First-principles data

Calculations on the reaction HfCp(NMe2)3 → Hf(C5H5)(NMe2)2* + NMe2* (HfCp(NMe2)3 = (cyclopentadienyl)tris(dimethylamido)hafnium) at a full inhibitor layer of diethyl sulfide (bound by Et2S → C4H9S* + ½ H2; 2.7 per nm²) on bare Cu(111) (1.48 nm² cell) with r2SCAN+rVV10 (remark: the inhibitors move aside, over an unknown barrier) yield a q_Bader of the reacting Cu atom at the transition state of 0.20 e, a q_Bader of the reacting Hf atom at the transition state of 2.25 e and a q_Bader of the reacting N atom at the transition state of -1.10 e.
With r2SCAN+rVV10, we obtain for the reaction [C4H11O3P]* + Ru(tmm)(CO)3 → [C4H11O3P]Ru(tmm)(CO)2* + CO (Ru(tmm)(CO)3 = tricarbonyl(trimethylenemethane)ruthenium) at a full inhibitor layer of butylphosphonic acid (bound by BuPO3H2 + OH* → PC4H10O3* + H2O; 4.5 per nm²), less one molecule per cell, on hydroxylated monoclinic ZrO2(-111), with 4.5 bridging OH per nm² (1.33 nm² cell) (remark: not checked against measurements; from a constrained structure, not a true saddle; the reference layer relaxed to a lower form) a ΔE‡ relative to the separated reactants of 1.85 eV and a transition-state energy relative to the adsorbed state of 2.44 eV.